DFT results

Mg4ZnHgAs4 (space group P3m1), -4.5% strain along [0001], no Poisson relaxation / HSE / calculated electronic band gap: 0.60 eV
ordered P2Se2.75S0.25 (space group P1) / r2SCANh / calculated electronic band gap: 2.56 eV
BaTa2S6 (space group C2/m), (100)-plane biaxial strain: +2% / r2SCANh / calculated electronic band gap: 2.01 eV
CuSnPAs (space group I212121) / HSE / calculated electronic band gap: 0.00 eV
vanadium monosulfide (space group P63mc) / vdW-DF-cx / calculated electronic band gap: 0.00 eV
Cs2RhF5 (space group P4/mmm) / HSE / calculated electronic band gap: 2.55 eV
Mg4Sn3 (space group Immm), shear strain of +3.6% between the [100] and [010] directions / HSE / calculated electronic band gap: 0.00 eV
Ge2SeTe (space group Pmn21) / GW (G0W0 from PBEsol) / calculated electronic band gap: 0.66 eV
Gd3NiAl3Ge2 (space group P-62m) / GGA-PBEsol / calculated electronic band gap: 0.00 eV
Mn5Fe2Pt3 (space group P4/mmm) / LDA (VWN) / calculated electronic band gap: 0.00 eV
Ba2ZnAsSb (space group Cmc21) / HSE / calculated electronic band gap: 0.61 eV
Cu2ZnSnSe2Te2 (space group P1), ordered, space group P1, 67% unlike pairs / HSE / calculated electronic band gap: 0.71 eV